Cs₂Co₂O₅ in #166 by r2SCAN+rVV10 -> net spin moment 0.00 μ_B/atom
CsLaF4 in P4/mmm by r2SCANh -> net spin moment 0.00 μ_B/atom